Simulation summary

| formula | space group | system | functional | defect formation enthalpy ΔHf [eV] |
|---|---|---|---|---|
| Ga₆N₃P₂As | Pm | neutral Va_N center (site 1 of 3), 24 atoms per supercell, pure elements as reference | PBEsol | 2.13 |